Calculated properties

| crystal | space group | system | theory | remark | result |
|---|---|---|---|---|---|
| ScInTe3 | P3m1, No. 156 | - | PBE+D3(BJ) | doubtful: the gap is so narrow that the bands may be inverted | reciprocal of the direction-averaged inverse hole effective mass 0.599 m0 |
| CsCu4Se3 | P4/mmm, No. 123 | - | DFT (LDA) | - | electronic DOS g(E_F) 0.372 states/eV per atom |
| TlAlAs2 | P4/mmm | - | DFT-PBE | - | DOS within ~0.2 eV of E_F 0.415 states/eV per atom; average electron speed at the Fermi level 7.933 10⁵ m/s |
| SrTi2ZrO6 | P4/mmm | at 4 GPa | MACE-MPA-0 (machine-learned potential) | - | V/N 11.6 Å^3/atom |